DFT results

According to r²SCAN, Na3PaF8 (sodium octafluoroprotactinate(V)) [I4/mmm, no. 139] (-1.2% uniaxial strain along [001]) has a strain energy per atom of 0.588 meV atom⁻¹ and a uniaxial stress (+ tensile, − compressive) of -1.179 GPa.
According to LAK, HfMoCN [P3m1] has a density of states within about 0.2 eV of the Fermi energy of 0.362 states/eV per atom and a Fermi-surface average of v_F of 3.557 10⁵ m/s.
According to PET-OMat-S (machine-learned potential), ilmenite-type zinc metastannate (+1% biaxial strain in the (0001) plane) has a strain energy per atom of 2.243 meV atom⁻¹ and an average in-plane normal stress (+ tensile, − compressive) of 3.104 GPa.
At the optB88-vdW level, CoCuGeSi [Pmc2_1, no. 26] (+2.4% uniaxial strain along [010], other dimensions held) shows a density of states within about 0.2 eV of the Fermi energy of 0.350 states/eV per atom.